First-principles data

1. X2-scandium monosilicate: r²SCAN εs 13.3
2. SnVO4 (No. 109): r²SCAN+U and HSE06 εs 143.0